First-principles data

| Formula | Symmetry | Functional | Result |
|---|---|---|---|
| HfN4NbSc2 | P2/m | r2SCAN | d_NN(Hf–N) 2.22 Å; d_NN(Nb–N) 2.23 Å; d_NN(Sc–N) 2.24 Å |
| Sn2Zn | Fm-3m | r2SCAN | formation energy from the elements 0.16 eV per atom |
| GaLa2NiSe5 | Cmc21 | r2SCAN shifted to the HSE06 gap | theoretical offset of the absorption onset above the band gap 0.07 eV; threshold energy for direct absorption of 10 per micrometer 1.87 eV; α at 589 nm (direct transitions only) 12 per μm; ideal solar cell efficiency η (thickness L = 0.5 μm, direct absorption) 26.5 % |
| La3Mg2Pt3 | P63/mcm | r2SCAN | cell volume per atom 24.1 Å3/atom |